Computed values

Al(Me-amd)I adsorbed on Al-terminated NiAl(100), Me-amd: N,N'-dimethylacetamidinate / rev-vdW-DF2 (remark: this method missed its lab check; some starts fell apart, so it may be short-lived) / ΔE_form, energy zero set by solid Al and CH4, NH3, HI and H2 gases: -0.56 eV
PtO(MeCp) adsorbed on Pt(111) / RPBE//rev-vdW-DF2 (remark: the same calculation in rev-vdW-DF2 missed its lab check; an adsorbate's ring lies on the surface, and has nearly left its metal) / formation energy relative to Pt(s), CH4(g), H2O(g) and H2(g): 9.40 eV